Simulation summary

crystal, space group, system, functional, remark, result
Σ13 (320)[001] symmetric tilt grain boundary in rock-salt ZrN, -, -, RPBE, not checked against measurements, grain boundary energy 1.817 J/m²
"trisilylamine adsorbed on Si(100)-(2×1), with one Cl on each dimer atom", -, "coverage 0.85 per nm², intact", rev-vdW-DF2//r²SCAN+rVV10, not checked against measurements, adsorption energy (negative if bound) -0.33 eV
"free-standing defect-free H-phase WSe₂ monolayer with one Co adatom, at 4% biaxial tensile strain", -, -, HSE06+rVV10 on r²SCAN+rVV10 geometries, not checked against measurements; a trap on the path costs more to leave, barrier to pass through the sheet from where it lands 0.64 eV
amorphous SiO2 with one OH group to six Si (modelled as Si36O75H6), -, "one Kr atom, at one cell's bottleneck, in a ring of 7 Si and 7 O atoms, centred 2.16 Å from the nearest atom of the undisturbed glass, closest contact Kr to O 2.75 Å, at the transition state", r²SCAN+rVV10, the glass is a bond-switching model, harmonic wavenumber of the guest with the glass held still (highest mode) 180 cm-1; harmonic wavenumber of the guest with the glass held still (2nd highest mode) 110 cm-1
gaseous ethylbenzene (PhEt), -, "C atom (bonded to 3 H and C), isolated, in vacuum", RPBE ΔSCF on r²SCAN+rVV10 geometries, -, "core-level C 1s binding energy (from the vacuum level, calibrated to one measured line) 290.40 eV; core-level C 1s binding-energy shift (relative to C bonded to 4 H in gaseous CH4) -0.44 eV"
solid Zn(C8H11N2)(tBu) (C8H11N2 has SMILES CC(C)N=Cc1ccc[n-]1), -, "molecular crystal, space group P21/c, 4 formula units per primitive cell", rev-vdW-DF2, this method missed its lab check on differences between like compounds; this functional's sublimation energies depend on the pseudopotentials, static sublimation energy (no vibrations) 111.8 kJ/mol; sublimation enthalpy at 298 K (estimated as the static energy minus 2RT) 106.8 kJ/mol; energy to separate the crystal into unrelaxed molecules 120.5 kJ/mol; energy change of a free molecule on relaxing from its shape in the crystal -8.7 kJ/mol
gaseous WO(OOH)Cl3, -, -, ωB97X-D3(BJ), -, dipole moment 2.01 D
non-crystalline In–Ga–Zn oxide with [In]:[Ga]:[Zn] = 2:1:1, -, "O atom (bonded to 3 In; 2.67 Å from the defect) at interstitial H (charge -1; as H on metal; nearest metals In at 1.8 Å, In at 1.9 Å, Ga at 2.8 Å, In at 3.4 Å and Ga at 3.5 Å)", r²SCAN, such values missed their lab check; a learned potential made the glass; usually not the lowest form at this charge, quadrupole coupling C_Q of ¹⁷O 4.70 MHz; field-gradient asymmetry η 0.61
Mn at the Cu Σ11 (113) symmetric tilt GB with [11̄0] tilt axis (fcc), -, "substitutional at a Cu site 1.2 Å from the GB plane, one solute per 0.85 nm²", r²SCAN, this method missed its lab check, segregation energy from a substitutional site in bulk Cu (negative if bound) -0.02 eV
"HCl/α-Al₂O₃(0001) adsorption system, bare surface", -, "coverage 0.73 per nm², reacted: split into Cl (on Al) and H (on O), 1 Cl-H bond opened", ωB97M-V//r²SCAN+rVV10, not checked against measurements, reactive adsorption energy from the gas (negative if exothermic) -2.20 eV
pair of neutral Cl and Zn atoms in vacuum, -, "lowest state identified, spin-unrestricted SCF", scalar-relativistic r²SCAN, -, net number of unpaired spins (1.8 Å apart) 1; net number of unpaired spins (2 Å apart) 1
gas-phase reaction MoF6 + NH3 → MoF5(NH2) + HF, -, -, r²SCAN-D4//PBE0-D3(BJ), not checked against measurements, reaction enthalpy at 298 K 39.5 kJ/mol
reaction AlCpI* → Al(Cp)* + I* on Al/Sc-terminated Al3Sc(111), -, -, harmonic transition-state theory on RPBE//rev-vdW-DF2, -, "log10 of the forward rate constant in s⁻¹ (200 °C) 11.0; log10 of the forward rate constant in s⁻¹ (300 °C) 11.2; log10 of the forward rate constant in s⁻¹ (400 °C) 11.3; log10 of the backward rate constant in s⁻¹ (300 °C, per site at unit coverages) 7.4"
Ag at the Σ7 symmetric tilt grain boundary of bcc Mo with boundary plane (321) and tilt axis [1̄11], -, area per solute atom of 0.93 nm², r²SCAN, this method missed its lab check, segregation energy from a substitutional site in bulk Mo (negative if bound) (most stable site) -0.82 eV
clean (111)B surface of GaAs with 2×2 reconstruction, -, "neutral Si atom on Ga's site, 1.66 nm² slab cell", r²SCAN+rVV10, its electronic state is in doubt, mean length of the Si atom's bonds to the host (in the second atomic layer) 2.37 Å
quartz (SiO₂), "P3₂21, no. 154", "S_O, charge +1, spin 1/2, about C1 symmetry, nucleus: O with 2 Si at 1.58 to 1.63 Å, 3.01 Å from the atom with the most spin", HSE06, -, net p spin on the atom (in its PAW sphere) 0.025 electrons